Calculations on Ag16In8Al8TeSe31 (space group P1) with HSEsol yield an energy of formation of -0.6 eV/atom. With DFT-r2SCAN, we obtain for SrAg₃Sb₂ (space group C2/m) a theoretical band gap of 0.0 eV. Calculations on LuIrBr (space group P3̄m1) with r2SCAN+rVV10 yield a net moment of 0.0 μB/atom. Calculations on Sr₃Ni₂In₃ (space group Cmcm) with DFT-r2SCAN yield a bulk modulus of 42 GPa. Calculations on digallium pentatelluride (Ga₂Te₅) (space group C2/m) with the study of doping limits (r2SCAN+rVV10, against HSE06's band edges) yield a p-type doping limit above the valence-band top of -0.26 eV and a n-type doping limit below the conduction-band bottom of -0.10 eV. Calculations on the Pᵢ defect in Rh₁₇S₁₅ (space group Pm3̄m) with DFT-r2SCAN yield a binding energy of one added P atom of 0.56 eV, a volume that one added P atom takes up of 10.6 Å³ and a change of the cell's net moment with one P atom added of 0.00 μB. With DFT-r2SCAN, we obtain for MgCdO₂ (space group R3̄m) a mass that the first step gives off as O2 of 9.5 %. Calculations on Li₂Fe₂W₃O₁₂ (space group Pbcn) with DFT-r2SCAN yield a density of 5.04 g/cm³, an energy above competing phases of 49 meV/atom and a cohesive energy of 5.85 eV/atom. Calculations on ZnSc₂O₄ spinel with HSEsol yield an energy of formation of -3.2 eV/atom. With DFT-r2SCAN, we obtain for the (111) surface of Ho2Al3 (space group Fdd2) a surface energy of 1.4 J/m2. With r2SCANh, we obtain for Zn₈Ga₁₅BO₃₂ (space group R3̄m) a net moment of 0.0 μB/atom. With r2SCAN+rVV10, we obtain for NbMo2O8 (space group C2/m) (remark: the magnetic order is undecided) a net moment of 0.0 μB/atom. With DFT-r2SCAN, we obtain for Fe₄CoSi (space group P4/mmm) a bulk modulus of 198 GPa. With DFT-r2SCAN, we obtain for Zr4InGe7 (space group Pmm2) a net moment of 0.0 μB/atom. With a hydrogen-like model (on r2SCAN+rVV10's band mass), we obtain for Cu vacancy in Cu2InGaTe2Se2 (space group C2) (remark: a hydrogen-like estimate) a defect's acceptor level by HSE06, above the valence-band top of 0.03 eV and a defect's deepest level by HSE06, from the nearer band edge of 0.03 eV. With DFT-r2SCAN, we obtain for Zr4RuTe4 (space group I4/m) a bulk modulus of 62 GPa. With r2SCAN+rVV10, we obtain for Cd₂Pb₂As₃N (space group C2) a density of 7.11 g/cm³, an energy above competing phases of 291 meV/atom, a cohesive energy of 2.70 eV/atom and a states at Fermi level of 0.03 per eV per atom. Calculations on SrMn2P2 (space group I4/mmm) with DFT-HSE06 yield a theoretical least direct gap of 1.31 eV. With DFT-r2SCAN, we obtain for Hf₂Ta₂VAlC₄ (space group P6₃/mmc) an energy of formation of -0.7 eV/atom. Calculations on MgGeTeO₆ (space group P4₂nm) with DFT-r2SCAN yield a net moment of 0.0 μB/atom. Calculations on PrTa₃O₉ (space group P2₁/m) with DFT-HSE06 (remark: 4f levels left out) yield a theoretical least direct gap of 4.23 eV and a theoretical band gap with spin-orbit coupling of 3.99 eV. With DFT-r2SCAN, we obtain for the (110) surface of Nb₃Au₂ (space group I4/mmm) a work function of 4.7 eV. With r2SCAN+rVV10, we obtain for the (101̄3) surface of InSbSe (space group P3̄m1) (remark: perhaps lowered by a distortion) a surface energy of 0.5 J/m2. With r2SCAN+rVV10, we obtain for K₂AuSb (space group Cmcm) a binding energy of a hydrogen-like donor of 49.2 meV, an orbital radius of a hydrogen-like donor of 13.0 Å and a static permittivity that screens a point charge of 11.5.